Calculated properties

When randomly distributed Sn_Al substitutional defects in CuAl₂ in I4/mcm (11.9 per 100 lattice sites, or 18% of the Al sites) is calculated with PBEsol, the density is 5.39 g/cm³ and the volume change relative to the perfect crystal with the same number of lattice sites (uncertainty at least 0.5 percentage points) is 6.6 %.